First-principles data

Q: What does LDA give for GaSbP2 [#115] (on the lattice of GaAlP2)?
A: The density of electronic states g(E) within roughly 0.2 eV on either side of the Fermi level is 0.587 states/eV per atom.

Task: estimate the GGA-PBEsol result for AlSbP2Br2 [#10] (on the lattice of AlSbP2Cl2) (remark: doubtful).
Answer: density of electronic states g(E) within roughly 0.2 eV on either side of the Fermi level 0.224 states/eV per atom

Task: estimate the r²SCAN+rVV10 result for BiVSe4 [P2/m].
Answer: density of electronic states g(E) within roughly 0.2 eV on either side of the Fermi level 0.578 states/eV per atom, spin polarization near EF 37.88 % and largest atomic spin magnetic moment 1.219 μB

Task: estimate the GGA-PBEsol result for PdNiGeSi [Pm] (+1.5% biaxial strain in the (001) plane).
Answer: density of electronic states g(E) within roughly 0.2 eV on either side of the Fermi level 0.253 states/eV per atom, energy difference ΔE with respect to the unstrained lattice 4.287 meV per atom and avg. in-plane stress (+ = tension) 3.413 GPa

Task: estimate the LAK result for LaPd2Ga3 intermetallic [#191].
Answer: density of electronic states g(E) within roughly 0.2 eV on either side of the Fermi level 0.375 states/eV per atom

Q: What does GGA-PBEsol give for Au2Bi intermetallic [#194]?
A: The density of electronic states g(E) within roughly 0.2 eV on either side of the Fermi level is 0.357 states/eV per atom.

Q: What does GGA-PBEsol give for the palladium platinum nickel silicide Pd3PtNiSi5 [#99]?
A: The density of electronic states g(E) within roughly 0.2 eV on either side of the Fermi level is 0.373 states/eV per atom.

Q: What does r²SCAN give for the vanadium sulfide VS2 [#136]?
A: The density of electronic states g(E) within roughly 0.2 eV on either side of the Fermi level is 0.729 states/eV per atom.

Task: estimate the GGA-PBE result for rock-salt AgF [Fm-3m] (+2.25% biaxial strain in the (001) plane, other dimensions held) (remark: doubtful).
Answer: density of electronic states g(E) within roughly 0.2 eV on either side of the Fermi level 0.120 states/eV per atom

Q: What does LDA give for MnRh3B2C2 [#187] (+2.4% uniaxial strain along [0001], other dimensions held)?
A: The density of electronic states g(E) within roughly 0.2 eV on either side of the Fermi level is 0.301 states/eV per atom, the energy difference ΔE with respect to the unstrained lattice is 4.795 meV per atom and the uniaxial stress σ (positive in tension) is 7.664 GPa.

Task: estimate the GGA-PBE result for L12 Mg3In [#221].
Answer: density of electronic states g(E) within roughly 0.2 eV on either side of the Fermi level 0.408 states/eV per atom, ⟨vF⟩ 10.46 10⁵ m/s, Hill-averaged shear modulus GH 18.81 GPa, aggregate Young's modulus Y (VRH) 48.72 GPa, single-crystal elastic constant C11 63.82 GPa and single-crystal elastic constant C12 27.40 GPa

Task: estimate the GGA-PBEsol result for the manganese cobalt nickel silicide MnCoNiSi [#216].
Answer: density of electronic states g(E) within roughly 0.2 eV on either side of the Fermi level 0.919 states/eV per atom, ⟨vF⟩ 2.923 10⁵ m/s, spin polarization near EF -45.47 % and largest atomic spin magnetic moment 3.125 μB

Task: estimate the PBE+D3(BJ) result for TaSTe [#160] (on the lattice of MoSTe).
Answer: density of electronic states g(E) within roughly 0.2 eV on either side of the Fermi level 1.283 states/eV per atom and ⟨vF⟩ 1.930 10⁵ m/s

Task: estimate the optB88-vdW result for CaIrO3 [Cmcm] (at 16 GPa) (remark: doubtful).
Answer: density of electronic states g(E) within roughly 0.2 eV on either side of the Fermi level 0.629 states/eV per atom and largest atomic spin magnetic moment 0.000 μB

Task: estimate the r²SCAN result for LuLaSn6 intermetallic [#123].
Answer: density of electronic states g(E) within roughly 0.2 eV on either side of the Fermi level 0.499 states/eV per atom

Task: estimate the r²SCAN+rVV10 result for Cu3Mg2CdSb4 [P-42m] (at 8 GPa).
Answer: density of electronic states g(E) within roughly 0.2 eV on either side of the Fermi level 0.313 states/eV per atom

Q: What does SCAN give for the strontium ruthenium tantalum oxide Sr2RuTaO6 [#123]?
A: The density of electronic states g(E) within roughly 0.2 eV on either side of the Fermi level is 0.188 states/eV per atom, the spin polarization near EF is -81.94 % and the largest atomic spin magnetic moment is 0.784 μB.

Task: estimate the LDA result for Al2B3N4As [#8] (at 4.5 GPa).
Answer: density of electronic states g(E) within roughly 0.2 eV on either side of the Fermi level 0.032 states/eV per atom

Q: What does GGA-PBEsol give for MnCoPd3Cu3 intermetallic [#25]?
A: The density of electronic states g(E) within roughly 0.2 eV on either side of the Fermi level is 1.104 states/eV per atom, the spin polarization near EF is -69.91 % and the largest atomic spin magnetic moment is 3.872 μB.

Task: estimate the PW91 result for the platinum palladium nickel silicide Pt2PdNiSi4 [#6] (-0.75% biaxial strain in the (001) plane).
Answer: density of electronic states g(E) within roughly 0.2 eV on either side of the Fermi level 0.269 states/eV per atom

Task: estimate the GGA-PBEsol result for KSrNbBiO6 [#216].
Answer: density of electronic states g(E) within roughly 0.2 eV on either side of the Fermi level 0.178 states/eV per atom

Task: estimate the r²SCAN result for the barium nickel sulfide BaNiS2 [#129].
Answer: density of electronic states g(E) within roughly 0.2 eV on either side of the Fermi level 0.410 states/eV per atom

Task: estimate the GGA-PBE result for Pt6ZnAl [P4/mmm].
Answer: density of electronic states g(E) within roughly 0.2 eV on either side of the Fermi level 0.752 states/eV per atom

Task: estimate the BLYP result for CoPd2Ni intermetallic [#123].
Answer: density of electronic states g(E) within roughly 0.2 eV on either side of the Fermi level 1.580 states/eV per atom, spin polarization near EF -82.94 % and largest atomic spin magnetic moment 1.949 μB

Task: estimate the LDA result for the hafnium titanium vanadium nitride HfTiVN3 [#156] (at 4 GPa).
Answer: density of electronic states g(E) within roughly 0.2 eV on either side of the Fermi level 0.488 states/eV per atom

Task: estimate the revTPSS result for ReSTe [#160].
Answer: density of electronic states g(E) within roughly 0.2 eV on either side of the Fermi level 0.591 states/eV per atom and ⟨vF⟩ 4.228 10⁵ m/s

Q: What does LAK give for D022-TiGa3 [I4/mmm] (+0.8% biaxial strain in the (100) plane)?
A: The density of electronic states g(E) within roughly 0.2 eV on either side of the Fermi level is 0.311 states/eV per atom and the ⟨vF⟩ is 6.371 10⁵ m/s.

Q: What does r²SCAN give for GaAl3As4 [Pmm2]?
A: The density of electronic states g(E) within roughly 0.2 eV on either side of the Fermi level is 0.176 states/eV per atom.

Task: estimate the revPBE result for WSiC2 [#186].
Answer: density of electronic states g(E) within roughly 0.2 eV on either side of the Fermi level 0.455 states/eV per atom

Q: What does PBE+D3(BJ) give for AuCu intermetallic [#221]?
A: The density of electronic states g(E) within roughly 0.2 eV on either side of the Fermi level is 0.322 states/eV per atom.

Q: What does LDA give for 1T-CrS2?
A: The density of electronic states g(E) within roughly 0.2 eV on either side of the Fermi level is 0.743 states/eV per atom, the ⟨vF⟩ is 2.402 10⁵ m/s, the spin polarization near EF is 86.63 % and the largest atomic spin magnetic moment is 2.229 μB.

Q: What does WC give for the calcium cadmium sulfide CaCd2S3 [#65]?
A: The density of electronic states g(E) within roughly 0.2 eV on either side of the Fermi level is 0.183 states/eV per atom.